1. RuPd4PtSi3 (Amm2, #38): N12 average volume per atom 14 Å³ per atom
2. CaCr2S4 (P2/m), spins parallel: GW (G₀W₀@r2SCAN) (remark: doubtful) theoretical E_gap 1.8 eV
3. Mo3S4 (R-3), at 9 GPa: HSE06 theoretical E_gap 0.0 eV [lab value: Mo3S4 (Mo6PbS8 type, R-3) at ambient pressure: band gap 0 eV (a metal, no gap)]
4. LaY2RhPd2Al3 (Amm2, #38): mBEEF electronic density of states near the Fermi level (within about 0.2 eV) 0.648 states/eV per atom
5. Au3Cu7 (C2/m, #12), uniaxially strained by -1.2% along [100]: r²SCAN average volume per atom 13 Å³ per atom
6. BaFeSbO6 (P312, #149), moments aligned ferromagnetically: WC maximum spin magnetic moment on a single atom 2.289 μ_B
7. Ru4AgRh3Co6 (Pm, #6): SevenNet-l3i5 (machine-learned potential) formation enthalpy 0.2 eV per atom
8. Cs6OSe2 (P-3m1), on the lattice of Rb6OSe2: r2SCAN0 theoretical E_gap 4.2 eV
9. Rh2AgGe (P4/mmm), P4/mmm order with 67% unlike pairs: r²SCAN average volume per atom 15 Å³ per atom
10. ScPd2Sb (Fm-3m, #225): sX-LDA theoretical E_gap 0.0 eV
11. ordered In0.75Ga0.25Sn (Cmmm, #65): r²SCAN average volume per atom 26 Å³ per atom
12. WTi5Al2 (P-4m2): PET-OMat-S (machine-learned potential) lowest optical-branch frequency at the BZ center (negative for an imaginary mode) 94.87 cm-1
13. As2S3 (P21/m): SOGGA theoretical direct band gap 0.849 eV [lab value: As2S3 (phase not stated): smallest direct gap 2.8 eV (single crystal, absorption)]
14. HfPdCu (I4mm): PBEsol+SOC electronic density of states near the Fermi level (within about 0.2 eV) 0.408 states/eV per atom
15. PdPt4 (C2/m, #12), at p = 12 GPa: r²SCAN average volume per atom 15 Å³ per atom
16. Mn2HgS2Te (I-4m2, #119): PET-OMat-S (machine-learned potential) (remark: not the ground state) average volume per atom 27 Å³ per atom